When an O vacancy (charge +1; the missing O was bonded to 2 In, 1 Ga and 1 Zn; nearest metals Zn at 1.8 Å, In at 2.0 Å, Ga at 2.1 Å, In at 3.1 Å and Ga at 3.6 Å) in amorphous InGaZnO4 quenched at 3 K/ps is calculated with r²SCAN (remark: not checked against measurements; a learned potential made the glass; it may ionize in a larger cell; this form is never the stable one in HSE06), the rms width of the whole ESR spectrum from In, Ga and H hyperfine coupling is 248.0 mT, the second-moment width √M_2 of the full In, Ga and H ESR hyperfine envelope omitting the nucleus with the largest share of M_2 is 17.9 mT and the effective fraction of the ~170-atom cell over which the spin is delocalised (participation ratio) is 0.060.